{"compound": "NH4Au(SCN)2", "space_group": "#15", "method": "HSE06 hybrid DFT", "calculated band gap [eV]": 3.51}
{"compound": "F6LiNaW", "space_group": "#15", "method": "r2SCAN+U", "calculated band gap [eV]": 2.36}
{"compound": "Ba2CsN15", "space_group": "#62", "method": "HSE06 hybrid DFT", "calculated band gap [eV]": 5.19}
{"compound": "HfO2", "space_group": "Pbcn", "measured": "HfO2 (amorphous): band gap = 5.7 eV (electron energy loss spectroscopy)", "method": "HSE06 hybrid DFT", "calculated band gap [eV]": 6.42}
{"compound": "Cr2O8Rb2Sr", "space_group": "#166", "method": "HSE06 hybrid DFT", "calculated band gap [eV]": 4.37}
{"compound": "barite-type ClKO4", "measured": "band gap = 6.0 eV (approximate value)", "method": "r2SCAN meta-GGA", "calculated band gap [eV]": 6.76}
{"compound": "SrSiAs2", "space_group": "I-42d", "method": "HSE06 hybrid DFT", "calculated band gap [eV]": 1.35}
{"compound": "BaO4Pu2", "space_group": "#227", "method": "HSE06 hybrid DFT", "calculated band gap [eV]": 1.16}
{"compound": "CCoNa5O5", "space_group": "#3", "method": "HSE06 hybrid DFT", "calculated band gap [eV]": 2.73}
{"compound": "SrCuCrSe3", "space_group": "P21/m", "method": "HSE06 hybrid DFT", "calculated band gap [eV]": 1.04}
{"compound": "Co3Cs2F12Pb", "space_group": "#2", "method": "HSE06 hybrid DFT", "calculated band gap [eV]": 1.43}
{"compound": "CLi3MnO7Si", "space_group": "#11", "method": "HSE06 hybrid DFT", "calculated band gap [eV]": 3.53}
{"compound": "AgCuSiTe4Zn", "space_group": "#82", "method": "HSE06 hybrid DFT", "calculated band gap [eV]": 0.99}
{"compound": "EuNi2PH", "space_group": "Cmcm", "method": "HSE06 hybrid DFT", "calculated band gap [eV]": 0.00}
{"compound": "CeEu4S5", "space_group": "#139", "method": "HSE06 hybrid DFT", "calculated band gap [eV]": 0.00}
{"compound": "CuLaSe3Sr", "space_group": "#11", "method": "HSE06 hybrid DFT", "calculated band gap [eV]": 1.46}